{"formula": "BaAuZnIn", "sg": "R3m, rhombohedral", "case": "neutral indium vacancy, 32-atom cell, from the pure elements", "xc": "DFT-r2SCAN", "E_f [eV]": 1.0}
{"formula": "SnGe5", "sg": "P-3m1, trigonal", "case": "neutral germanium vacancy (site 5 of 5), 36-atom cell, Ge-rich", "xc": "r²SCAN+SOC", "remark": "doubtful: it includes the strain energy of another functional's geometry", "E_f [eV]": 2.7}
{"formula": "SrRh6GeAs3", "sg": "P-6m2", "case": "neutral Rh vacancy (11-fold site), 33-atom cell", "xc": "PBEsol+DMFT", "largest long-lived d-shell local moment in the paramagnetic state [μ_B]": 0.075, "maximum equal-time d-shell moment [μ_B]": 1.213}
{"formula": "In2AlGaSe4", "sg": "P1", "xc": "DFT-PBEsol", "volumetric mass density [g/cm3]": 5.175, "average nearest-neighbor distance [angstrom]": 2.568, "a [angstrom]": 6.167, "lattice parameter b [angstrom]": 6.278, "unit cell dimension c [angstrom]": 6.837, "avg. distance from Al to its 4 NNs [angstrom]": 2.415}